Simulation summary

Formula  Space group  Case  Theory  Remark  Result
MnCrB2  Amm2  -  hybrid DFT (HSE06)  -  DOS near E_F (about ±0.2 eV) 0.243 states/eV per atom; electron spin polarization in an energy window around E_F -2.03 %; maximum spin magnetic moment on a single atom 3.319 μB
In3GaP2Sb2  R3m  +3.6% biaxial strain in the (0001) plane, other dimensions held  SG4  -  DOS near E_F (about ±0.2 eV) 0.045 states/eV per atom; E_strain 27.18 meV atom⁻¹; direction-averaged in-plane stress σ_ip (positive for tension) 3.989 GPa
LaCd3Al2  P6/mmm  -  DFT (LDA)  -  DOS near E_F (about ±0.2 eV) 0.526 states/eV per atom
CuSnBiTe  R3m  -  DFT-PBEsol  -  DOS near E_F (about ±0.2 eV) 0.148 states/eV per atom; G_VRH 16.90 GPa; Hill-averaged Young's modulus 45.25 GPa; C11 76.69 GPa; C12 36.85 GPa; C13 27.77 GPa
AlB3Sb4  R3m  -  r2SCAN+SOC  -  DOS near E_F (about ±0.2 eV) 0.084 states/eV per atom
YZnSi  I41md  -  DFT (LDA)  -  DOS near E_F (about ±0.2 eV) 0.427 states/eV per atom
Ta5Nb2  R-3m  -  r2SCAN+D3(BJ)-ATM  -  DOS near E_F (about ±0.2 eV) 1.298 states/eV per atom
BeTa  Cmcm  on the lattice of BeZr  v2-sregTM  -  DOS near E_F (about ±0.2 eV) 0.710 states/eV per atom; mean Fermi velocity ⟨v_F⟩ 4.381 10⁵ m/s
TiGe2  Fddd  on the lattice of TiSi2  hybrid DFT (HSE06)  -  DOS near E_F (about ±0.2 eV) 0.246 states/eV per atom
Ca2NiN2  C2/m  -  DFT-PBEsol  -  DOS near E_F (about ±0.2 eV) 0.403 states/eV per atom
Heusler MnIr2Al  Fm-3m  -  vdW-DF2  -  DOS near E_F (about ±0.2 eV) 0.680 states/eV per atom; mean Fermi velocity ⟨v_F⟩ 2.415 10⁵ m/s; electron spin polarization in an energy window around E_F 94.64 %; maximum spin magnetic moment on a single atom 3.372 μB
TiHfGa6  P4/mmm  on the lattice of ScHfGa6  MS2  doubtful  DOS near E_F (about ±0.2 eV) 0.523 states/eV per atom
hexagonal Pd2Ge  P-62m  -  hybrid DFT (HSE06)  -  DOS near E_F (about ±0.2 eV) 0.188 states/eV per atom
BaAuMg2Si  I4mm  on the lattice of BaAuIn2Si  DFT (r2SCAN)  -  DOS near E_F (about ±0.2 eV) 0.391 states/eV per atom; free-carrier plasma energy averaged over all directions 4.146 eV; bare in-plane plasma frequency ω_p,ab 3.719 eV; ω_p ∥ c 4.890 eV; direction-averaged ρλ 19.27 10⁻¹⁶ Ω m²; basal-plane ρλ 21.14 10⁻¹⁶ Ω m²
ordered Al0.5Ga0.5Pt  I4/mmm  -  hybrid DFT (HSE06)  -  DOS near E_F (about ±0.2 eV) 0.293 states/eV per atom; mean Fermi velocity ⟨v_F⟩ 11.54 10⁵ m/s
Sr2LuWO6  C2/m  +2.25% shear strain between [100] and [010]  r2SCAN+D3(BJ)  -  DOS near E_F (about ±0.2 eV) 0.351 states/eV per atom; E_strain 0.927 meV atom⁻¹; τ 1.007 GPa